formula & case & functional & remark & result \\
\hline
Mo(CH$_{2}$CHCH$_{2}$)(CO)$_{2}$* → Mo(CH$_{2}$CHCH$_{2}$)(CO)* + CO* on Mo(110) & - & rev-vdW-DF2 & this method puts whole depositions too far uphill & energy change of the surface reaction, each species adsorbed on its own 0.08 eV \\
conversion of AlCl* + H* to Al* + HCl* over Al$_{3}$Ti(110) with Al termination & - & r2SCAN+rVV10//rev-vdW-DF2 & this method puts whole depositions too far uphill & energy change of the surface reaction, each species adsorbed on its own 1.76 eV \\
stepped silicon (001)-(2×1) surface, rebonded SB edge structure, all other surface sites capped by H & reaction SiH2Cl* + H* → SiH2* + HCl(g) (elimination from an adsorbed fragment; the group's Cl leaves with the other site's H, and its Si atom bonds to that site) at two neighbouring rebonded atoms at a step's foot (Si-SiH2Cl and Si-H), surface supercell of 4.73 nm² & RPBE//r2SCAN+rVV10 & not checked against measurements & reaction energy with products at infinite separation 1.64 eV; ΔE$_{rxn}$ (adsorbed products, before desorption) 1.76 eV; energy required to desorb the gaseous product -0.12 eV \\
IrO$_{2}$(ads) → IrO(ads) + O(ads) on the Ir(111) surface & - & optB88-vdW//rev-vdW-DF2 & this method puts whole depositions too far uphill & energy change of the surface reaction, each species adsorbed on its own -0.37 eV \\
the reaction AlF* + H* → Al* + HF* on Ru(0001) & - & r2SCAN+rVV10//rev-vdW-DF2 & this method puts whole depositions too far uphill & energy change of the surface reaction, each species adsorbed on its own 2.57 eV \\
reaction Al(acac)(CH3)2* → Al(CH3)2* + acac* on Rh(111) & acac: acetylacetonate & optB88-vdW//rev-vdW-DF2 & this method puts whole depositions too far uphill; a bond is so stretched that an adsorbate may be little more than its pieces & energy change of the surface reaction, each species adsorbed on its own 0.86 eV \\
methylated silica glass (SiCOH) with equal numbers of methyl groups and Si atoms (simulation cell Si$_{22}$C$_{22}$O$_{33}$H$_{66}$) & reaction Si-CH3 + H2 → Si-H + CH4 of one molecule with one Si-CH3 bond, a single typical 1.84 Å bond between the attacked Si (bound to 3 O, 1 C) and the leaving C (bound to 3 H, 1 Si, angles to the bond 110°, 111°, 113°) & r2SCAN+rVV10 & this method missed its lab check on reaction energies; the glass is a bond-switching model & net reaction energy (zero at infinitely separated molecule and glass, byproduct evolved as free gas, exothermic negative) 0.00 eV \\
Si(CH$_{3}$)$_{2}$(OC(CH$_{3}$)(CHC(CH$_{3}$)(O)))* dissociation to CH$_{3}$* + Si(CH$_{3}$)(OC(CH$_{3}$)(CHC(CH$_{3}$)(O)))* on the (111) facet of nickel & - & r2SCAN+rVV10//rev-vdW-DF2 & not checked against measurements & energy change of the surface reaction, each species adsorbed on its own -0.21 eV \\
dissociation of adsorbed CCC to adsorbed C2 and C on the Ru/Si termination of CsCl-type RuSi(110) & - & optB88-vdW//rev-vdW-DF2 & not checked against measurements & energy change of the surface reaction, each species adsorbed on its own 0.12 eV \\
cyclo[CH$_{2}$CH$_{2}$CH$_{2}$CH$_{2}$CH$_{2}$CH$_{2}$]* → cyclo[CH$_{2}$CH$_{2}$CH$_{2}$CH$_{2}$CH$_{2}$CH]* + H* on W(110) & - & rev-vdW-DF2 & not checked against measurements & energy change of the surface reaction, each species adsorbed on its own -0.40 eV \\
the reaction CH3CH2CH* → CH3CH2C* + H* on Pt(111) & - & rev-vdW-DF2 & not checked against measurements & energy change of the surface reaction, each species adsorbed on its own -0.80 eV \\
elementary reaction SiH$_{2}$Cl$_{2}$* → SiHCl$_{2}$* + H* on the Si-terminated (111) surface of C54-phase TiSi$_{2}$ at a preadsorbed Br coverage of 8.8 nm⁻² & A = 1.36 nm² & optB88-vdW//rev-vdW-DF2 & not checked against measurements; the surface itself rearranges; the layer rearranges into a lower form than its reference; the layer rearranges into a higher form than its reference, and a lower one may exist; an adsorbed state may be short-lived; the layer has a lower arrangement that the search missed; the search may have missed a lower arrangement of the layer; may include a further rebuilding of the surface; the layer is metastable & energy change of the surface reaction, each species adsorbed on its own 0.33 eV \\
*AlH$_{2}$(CH$_{3}$) → *AlH(CH$_{3}$) + *H on the Al/Sc-terminated Al$_{3}$Sc(111) facet & - & RPBE//rev-vdW-DF2 & this method puts whole depositions too far uphill & energy change of the surface reaction, each species adsorbed on its own -0.37 eV \\
amorphous HfO2 with 6.7 OH per nm² & reaction Hf(NMe2)4 → HfC8H24N4(H)* (in which the surface's O-H bond parts, with what it took from the surface in brackets; Hf(NMe2)4 = tetrakis(dimethylamido)hafnium) at a full inhibitor layer of methanethiol (bound by MeSH + OH* → CH3S* + H2O; 3.3 per nm²), less one molecule per cell,, 1.19 nm² cell & ωB97M-V//r2SCAN+rVV10 & not checked against measurements; one patch of a glass that a learned potential made & ΔE, separated reactants → adsorbed products -1.97 eV \\
NH$_{2}$/NH-terminated amorphous Si$_{3}$N$_{4}$ (4.3 NH$_{2}$/nm², 4.3 NH/nm²) & reaction N-H* + HfI4 → N-HfI3* + HI, supercell area of 1.16 nm² & rev-vdW-DF2//r2SCAN+rVV10 & not checked against measurements; its edge-sharing tetrahedra may be unusually reactive; one patch of a glass that a learned potential made; other bonds change too; the adsorbed by-product has given its proton to another atom; the slab has a lower form & ΔE, separated reactants → adsorbed products -1.75 eV; energy of desorption of the volatile product 0.91 eV \\
native oxide of molybdenum, modeled as amorphous MoO$_{3}$ with 4.1 OH per nm² & reaction O-H* + Hf(OtBu)4 → O-Hf(OtBu)3* + tBuOH (Hf(OtBu)4 = tetrakis(tert-butoxo)hafnium), supercell area of 1.46 nm² & rev-vdW-DF2//r2SCAN+rVV10 & not checked against measurements; one patch of a glass that a learned potential made & ΔE, separated reactants → adsorbed products -1.66 eV \\